Computed values

Compound	Case	Theory	Remark	Result
(110) face of bare niobium	ordered monolayer of the carboxylic acid C11H5F17O2 (R-COOH → RCOO* + ½ H2, R = 1H,1H,2H,2H-perfluorodecyl)	optB88-vdW on rev-vdW-DF2 geometries	not checked against measurements; a small difference, which magnifies errors; at one density or more, a carboxylate has bent over, and binds through its carbon too	energy change per molecule added on taking the packing density from 2.61 to 3.26 per nm² (negative if energy is released) -5.5 eV; energy change per molecule added on taking the packing density from 3.26 to 3.72 per nm² (negative if energy is released) -3.0 eV
bare Au(111)	ordered monolayer of the phosphonic acid C2H7O3P (R-PO(OH)2 → RPO3H* + ½ H2, R = ethyl)	r2SCAN+rVV10 on rev-vdW-DF2 geometries	not checked against measurements; without the herringbone reconstruction; a small difference, which magnifies errors	energy change per molecule added on taking the packing density from 3.43 to 3.92 per nm² (negative if energy is released) -0.8 eV; energy change per molecule added on taking the packing density from 3.92 to 4.58 per nm² (negative if energy is released) -0.8 eV